Computed values

- CoSBr (Pmmn), sheet, 1 layer: vdW-DF-cx density of states within about 0.2 eV of the Fermi level 0.303 states/eV per atom
- tetragonal TiVO₄ (No. 119): PBE density of states within about 0.2 eV of the Fermi level 0.538 states/eV per atom, spin polarisation near the Fermi level 97.90 %, largest spin moment on one atom 0.808 μB
- Ta3Ge2Si4 (C2): r2SCAN+rVV10 density of states within about 0.2 eV of the Fermi level 0.352 states/eV per atom
- alpha-Cr, (111) surface plane, 9.9 Å thick film: RPBE (remark: doubtful) density of states within about 0.2 eV of the Fermi level 0.816 states/eV per atom
- trigonal LiTa₂S₄ (No. 164), 2D slab, 1L: optB88-vdW density of states within about 0.2 eV of the Fermi level 0.365 states/eV per atom
- Fe3Co2, (0001) film, about 8 Å thick ({111} on the underlying cubic axes), with Pd for the outermost Co: r2SCAN density of states within about 0.2 eV of the Fermi level 0.675 states/eV per atom, spin polarisation near the Fermi level -55.54 %, largest spin moment on one atom 3.141 μB
- Mg2PtSi (P63/mmc), (10-10) surface, 3.7 Å film: PBE (remark: doubtful) density of states within about 0.2 eV of the Fermi level 0.460 states/eV per atom
- LiSn₂As₂, (112̄0) surface slab, film thickness ~8 Å: r2SCAN density of states within about 0.2 eV of the Fermi level 0.251 states/eV per atom
- monoclinic WVS₄ (No. 12), 2D slab, 3-layer slab: PBE+rVV10L density of states within about 0.2 eV of the Fermi level 0.501 states/eV per atom
- HfTiSi4 (P2/c), (001) surface, 6.3 Å film: PBEsol density of states within about 0.2 eV of the Fermi level 0.436 states/eV per atom
- Ti2HfCN2 (Imm2), (010) surface, 6.5 Å film: PBEsol density of states within about 0.2 eV of the Fermi level 0.306 states/eV per atom
- orthorhombic AlB₂N₂P (No. 44), (100) surface plane, 6.4 Å thick film: PBEsol density of states within about 0.2 eV of the Fermi level 0.079 states/eV per atom
- orthorhombic Ba₃Al₂Si₂ (No. 71), (010) surface plane, 7.5 Å thick film: PBE density of states within about 0.2 eV of the Fermi level 0.626 states/eV per atom
- rhombohedral TaCu (No. 166), (112̄0) surface plane, 8.4 Å thick film: PBE density of states within about 0.2 eV of the Fermi level 0.906 states/eV per atom
- Pd, (311) surface slab, t ≈ 10 Å, outermost Pd atoms replaced with Cu: PBE density of states within about 0.2 eV of the Fermi level 1.641 states/eV per atom
- HfZrSe2Te2 (P2/m): PBE density of states within about 0.2 eV of the Fermi level 0.210 states/eV per atom
- SnO₂, (100) surface slab, t ≈ 7 Å, outermost O atoms replaced with Se: LDA density of states within about 0.2 eV of the Fermi level 0.199 states/eV per atom
- tetragonal TiVN₂ (No. 123): PBEsol density of states within about 0.2 eV of the Fermi level 0.629 states/eV per atom, mean Fermi velocity 5.179 10⁵ m/s
- RuCuAl2 (P4/mmm), (110) surface, 4.3 Å film: r2SCAN density of states within about 0.2 eV of the Fermi level 0.589 states/eV per atom
- rock-salt InAs (No. 225): PBE density of states within about 0.2 eV of the Fermi level 0.610 states/eV per atom, mean Fermi velocity 7.872 10⁵ m/s
- cubic MnFe (No. 221), (110) surface plane, 3.9 Å thick film: r2SCAN density of states within about 0.2 eV of the Fermi level 0.878 states/eV per atom, spin polarisation near the Fermi level -63.20 %, largest spin moment on one atom 3.716 μB
- trigonal TaMoCN (No. 156), (112̄0) surface plane, 7.3 Å thick film: PBE density of states within about 0.2 eV of the Fermi level 0.410 states/eV per atom
- MnCoPdNi (Pmm2), (110) surface, 6.3 Å film: BLYP density of states within about 0.2 eV of the Fermi level 0.894 states/eV per atom, spin polarisation near the Fermi level -65.85 %, largest spin moment on one atom 3.762 μB
- monoclinic Ni₂GeSi (No. 11): PBE density of states within about 0.2 eV of the Fermi level 0.316 states/eV per atom
- FeCoO4 (P2/m): r2SCAN+rVV10 density of states within about 0.2 eV of the Fermi level 0.262 states/eV per atom, spin polarisation near the Fermi level -97.36 %, largest spin moment on one atom 2.215 μB
- monoclinic Pd₂SiGe (No. 4), (001) surface plane, 5.4 Å thick film: PBE (remark: doubtful) density of states within about 0.2 eV of the Fermi level 0.264 states/eV per atom
- Al, (110) surface slab, t ≈ 10 Å, outermost Al atoms replaced with Co: LDA (VWN) density of states within about 0.2 eV of the Fermi level 0.629 states/eV per atom
- TiPdSi2 (Pmn21), (100) surface, 5.9 Å film: PBEsol density of states within about 0.2 eV of the Fermi level 0.649 states/eV per atom
- L10 NiFe, (110) surface plane, 7.0 Å thick film: PBEsol density of states within about 0.2 eV of the Fermi level 1.063 states/eV per atom, largest spin moment on one atom 2.877 μB
- rock-salt TiN, (001) surface plane, 19.1 Å thick film: rev-vdW-DF2 density of states within about 0.2 eV of the Fermi level 0.413 states/eV per atom
- monoclinic CoNiAl₂ (No. 4), (001) surface plane, 4.6 Å thick film: vdW-DF2 density of states within about 0.2 eV of the Fermi level 0.783 states/eV per atom
- orthorhombic PdSi, (010) surface plane, 5.2 Å thick film: PBEsol density of states within about 0.2 eV of the Fermi level 0.397 states/eV per atom